Within LDA, L10 PdAu (remark: doubtful) is found to have a density of states within about 0.2 eV of the Fermi energy of 0.646 states/eV per atom.